Computed values

NaEu(CO3)2 (#26) was studied in r2SCAN (remark: has imaginary modes; without LO-TO splitting), where its top zone-centre optical mode equals 1504 cm-1.
Within r²SCAN+rVV10, potassium copper selenide (K3CuSe2) (#167) is found to have a distance to the convex hull of 8 meV atom⁻¹, an atomization energy per atom of 3.09 eV/atom and a ρ of 2.83 g cm⁻³.